DFT results

- LaSbTe (P4/nmm), (100)-oriented surface, 4.4 Å film: PET-OMAD-S (machine-learned potential) surface formation energy 0.5 J m-2
- ordered GaAs$_{0.5}$P$_{0.5}$ (Cm), (010)-oriented surface, 11.7 Å film: r2SCAN (remark: doubtful: it includes the strain energy of another functional's geometry) surface formation energy 0.7 J m-2
- ordered In$_{0.4}$Ga$_{0.6}$P$_{0.4}$As$_{0.6}$ (Imm2), (010)-oriented surface, 8.1 Å film: LDA (remark: doubtful: it includes the strain energy of another functional's geometry) surface formation energy 0.8 J m-2
- tungsten mononitride (P6$_{3}$mc), (10$\bar{1}$0)-oriented surface, 7.6 Å film: r2SCAN (remark: doubtful: it includes the strain energy of another functional's geometry) surface formation energy 1.4 J m-2
- ordered PdGe$_{0.5}$Si$_{0.5}$ (Pmn2$_{1}$), (100)-oriented surface, 3.5 Å film: PBE surface formation energy 1.0 J m-2
- CsCl-type ruthenium monosilicide (Pm$\bar{3}$m), (110)-oriented surface, 12.3 Å film: MACE-MPA-0 (machine-learned potential) surface formation energy 1.7 J m-2
- delta-titanium dihydride, (110)-oriented surface, 13.9 Å film: MACE-MPA-0 (machine-learned potential) surface formation energy 1.8 J m-2
- lithium indium oxide (R$\bar{3}$m), (11$\bar{2}$0)-oriented surface, 6.4 Å film: r2SCAN (remark: doubtful: it includes the strain energy of another functional's geometry) surface formation energy 1.5 J m-2
- tetragonal zirconium oxide, (100)-oriented surface, 14.3 Å film: PBEsol surface formation energy 1.2 J m-2; vs measured: ZrO2 (tetragonal, P42/nmc): mean surface energy = 0.9 J/m² (powder, nanostructure, surface enthalpy, nanocrystalline, area from XRD crystallite size, oxide melt solution calorimetry)
- Ta2O5 (Cmmm), (010) surface, 19.5 Å film: PBEsol surface formation energy 0.7 J m-2
- ordered In$_{0.75}$Al$_{0.25}$P (P3m1), (11$\bar{2}$0)-oriented surface, 8.1 Å film: PET-OMat-S+D3(BJ) (machine-learned potential) surface formation energy 0.8 J m-2
- w-boron nitride, (11$\bar{2}$0)-oriented surface, 6.4 Å film: PBE (remark: doubtful: it includes the strain energy of another functional's geometry) surface formation energy 2.2 J m-2
- CoPtSi$_{4}$ (R$\bar{3}$m), (11$\bar{2}$0)-oriented surface, 5.8 Å film: r2SCAN+rVV10 surface formation energy 1.8 J m-2
- rutile-type silicon dioxide, (100)-oriented surface, 8.4 Å film: PBEsol+D3(BJ) (remark: doubtful: it includes the strain energy of another functional's geometry) surface formation energy 1.7 J m-2; vs measured: SiO2 (phase not stated): mean surface energy = 0.307 J/m² (silica)
- F$_{6}$NaRbTi (F$\bar{4}$3m), (110)-oriented surface, 9.0 Å film: PET-OMAD-S (machine-learned potential) surface formation energy 0.3 J m-2
- ordered ZnS$_{0.6}$Se$_{0.4}$ (R3m), (11$\bar{2}$0)-oriented surface, 7.7 Å film: SevenNet-0 (machine-learned potential) surface formation energy 0.4 J m-2
- dinickel boride (I4/mcm), (101)-oriented surface, 6.4 Å film: PET-OMat-S (machine-learned potential) surface formation energy 2.3 J m-2
- HfPt$_{2}$Se$_{5}$Te (Cm), (010)-oriented surface, 5.6 Å film: r2SCAN (remark: doubtful: it includes the strain energy of another functional's geometry) surface formation energy 0.9 J m-2
- ZrReSi (P-62m), (10-10) surface, 12.0 Å film: PBEsol surface formation energy 3.0 J m-2
- Na$_{2}$Zn (I4/mcm), (101)-oriented surface, 9.0 Å film: MACE-MPA-0 (machine-learned potential) surface formation energy 0.2 J m-2
- zirconium silicon selenide (P4/nmm), (101)-oriented surface, 13.2 Å film: WC (remark: doubtful: it includes the strain energy of another functional's geometry) surface formation energy 1.6 J m-2
- As$_{2}$Ga$_{2}$ScTa (F222), (110)-oriented surface, 6.6 Å film: PBEsol surface formation energy 1.3 J m-2
- NiAs-type palladium antimonide, (10$\bar{1}$0)-oriented surface, 14.1 Å film: PET-MAD-S 1.6 (machine-learned potential) surface formation energy 0.7 J m-2
- C$_{3}$Ge$_{2}$Si$_{3}$Sn$_{2}$ (R3m), (11$\bar{2}$0)-oriented surface, 3.6 Å film: PBE surface formation energy 0.6 J m-2
- zinc-blende InP (F-43m), (110) surface, 4.2 Å film: PBE (remark: doubtful: it includes the strain energy of another functional's geometry) surface formation energy 0.5 J m-2; vs measured: surface energy = 0.86 J/m² (single crystal, (110) face, indentation bend fracture)
- CoSe$_{4}$V$_{2}$ (C2/m), (010)-oriented surface, 6.7 Å film: r2SCAN (remark: doubtful: it includes the strain energy of another functional's geometry) surface formation energy 0.7 J m-2
- Al$_{4}$GeO$_{8}$ (C2/m), (001)-oriented surface, 7.6 Å film: PBEsol surface formation energy 1.5 J m-2
- C$_{3}$Ta$_{2}$Ti (Immm), (001)-oriented surface, 18.8 Å film: PET-MAD-S 1.6 (machine-learned potential) surface formation energy 3.9 J m-2
- YAlO3 (R-3c), (11-20) surface, 5.3 Å film: MACE-MPA-0 (machine-learned potential) surface formation energy 1.0 J m-2
- CTaW (P3m1), (11$\bar{2}$0)-oriented surface, 4.6 Å film: PET-OMAD-S (machine-learned potential) surface formation energy 3.5 J m-2
- As$_{2}$Fe$_{2}$LiZn (Pmma), (110)-oriented surface, 5.8 Å film: PBEsol (remark: doubtful) surface formation energy 1.4 J m-2
- anatase-type stannic oxide (I4$_{1}$/amd), (110)-oriented surface, 5.7 Å film: PBEsol surface formation energy 1.3 J m-2